Calculated properties

MACE-MPA-0 (machine-learned potential) gives W2SeO9 (space group Cmmm) a shear modulus (Hill average) of 93.16 GPa and a Young's modulus (Hill average) of 228.3 GPa.
PET-OMAD-S (machine-learned potential) predicts that ordered CdS0.5Se0.5 (space group P4/mmm) has a shear modulus (Hill average) of 32.48 GPa, a Young's modulus (Hill average) of 84.85 GPa, an elastic constant C11 of 114.6 GPa, an elastic constant C12 of 59.61 GPa, an elastic constant C13 of 44.26 GPa and an elastic constant C33 of 131.7 GPa.
MACE-MPA-0 (machine-learned potential) gives Co6TiZnC2 (space group P4/mmm) a shear modulus (Hill average) of 91.14 GPa, a Young's modulus (Hill average) of 239.2 GPa, an elastic constant C11 of 400.5 GPa, an elastic constant C12 of 122.3 GPa, an elastic constant C13 of 121.8 GPa and an elastic constant C33 of 380.1 GPa.
MACE-MPA-0+D3(BJ) (machine-learned potential) predicts that MgAg2GeS4 (space group Aem2) has a shear modulus (Hill average) of 12.92 GPa, a Young's modulus (Hill average) of 36.10 GPa, a highest zone-centre vibration of the computed cell of 393.1 cm⁻¹ and an energy relative to the I-4 order of 10.38 meV/atom.
MACE-MPA-0 (machine-learned potential) predicts that B5N2P2As (space group Cm) has a shear modulus (Hill average) of 107.3 GPa and a Young's modulus (Hill average) of 270.1 GPa.
MACE-MPA-0 (machine-learned potential) gives SnFe2PbO6 (space group P4/mmm) a shear modulus (Hill average) of 40.24 GPa, a Young's modulus (Hill average) of 111.6 GPa, an elastic constant C11 of 202.8 GPa, an elastic constant C12 of 162.1 GPa, an elastic constant C13 of 124.7 GPa and an elastic constant C33 of 243.7 GPa.
MACE-MPA-0 (machine-learned potential) predicts that SrSm (space group R-3m) has a shear modulus (Hill average) of 9.81 GPa, a Young's modulus (Hill average) of 25.43 GPa, an elastic constant C11 of 45.02 GPa, an elastic constant C12 of 12.75 GPa, an elastic constant C13 of 5.97 GPa and an elastic constant C33 of 47.57 GPa.
r2SCAN meta-GGA gives Sn2ZrBa3O9 (space group P-3m1) a shear modulus (Hill average) of 100.4 GPa, a Young's modulus (Hill average) of 249.2 GPa, an elastic constant C11 of 293.8 GPa, an elastic constant C12 of 93.48 GPa and an elastic constant C13 of 94.69 GPa.
MACE-MPA-0 (machine-learned potential) predicts that Ta2YTiO8 (space group C2) has a shear modulus (Hill average) of 30.04 GPa and a Young's modulus (Hill average) of 81.00 GPa.
GFN1-xTB (tight binding) predicts that ordered Sn0.5Ge0.25Si0.25 (space group R3m) has a shear modulus (Hill average) of 14.17 GPa, a Young's modulus (Hill average) of 38.78 GPa, an elastic constant C11 of 63.39 GPa, an elastic constant C12 of 43.65 GPa, an elastic constant C13 of 34.51 GPa and an elastic constant C33 of 93.99 GPa.
PET-OMAD-S (machine-learned potential) predicts that BeCdSSe (space group P3m1) has a shear modulus (Hill average) of 25.67 GPa, a Young's modulus (Hill average) of 67.85 GPa, an elastic constant C11 of 87.87 GPa, an elastic constant C12 of 45.04 GPa, an elastic constant C13 of 40.83 GPa and an elastic constant C33 of 155.2 GPa.
MEAM (force field) gives Pd a shear modulus (Hill average) of 49.76 GPa, a Young's modulus (Hill average) of 137.6 GPa, an elastic constant C11 of 234.7 GPa, an elastic constant C12 of 176.8 GPa and an elastic constant C44 of 71.52 GPa. In experiments on Pd (Fm-3m), the shear modulus is 48.3 GPa, the Young's modulus is 124 GPa (fcc), the C11 is 234.1 GPa (fcc, 0 K), the C12 is 176 GPa (cubic, single crystal) and the C44 is 71.7 GPa (single crystal).
MACE-MPA-0 (machine-learned potential) predicts that CrWN (space group P4/nmm) has a shear modulus (Hill average) of 73.19 GPa, a Young's modulus (Hill average) of 199.0 GPa, an elastic constant C11 of 461.2 GPa, an elastic constant C12 of 292.9 GPa, an elastic constant C13 of 150.9 GPa and an elastic constant C33 of 233.3 GPa.
MACE-MPA-0 (machine-learned potential) gives Zn3HgS2Se2 (space group Cm) a shear modulus (Hill average) of 22.25 GPa, a Young's modulus (Hill average) of 58.92 GPa, a Poisson's ratio (Hill average) of 0.324, a longitudinal speed of sound in a polycrystal of 3.954 km/s, a transverse speed of sound in a polycrystal of 2.018 km/s and an elastic Debye temperature of 235.0 K.
MACE-MPA-0 (machine-learned potential) gives Cs2SnGeBr6 (space group P4/m) a shear modulus (Hill average) of 11.22 GPa, a Young's modulus (Hill average) of 28.53 GPa, an elastic constant C11 of 34.75 GPa, an elastic constant C12 of 18.38 GPa, an elastic constant C13 of 8.96 GPa and an elastic constant C33 of 45.01 GPa.
PET-MAD-S 1.6 (machine-learned potential) predicts that Sn2NS (space group P4/mmm) has a shear modulus (Hill average) of 37.96 GPa, a Young's modulus (Hill average) of 97.13 GPa, an elastic constant C11 of 122.5 GPa, an elastic constant C12 of 71.14 GPa, an elastic constant C13 of 30.98 GPa and an elastic constant C33 of 149.2 GPa.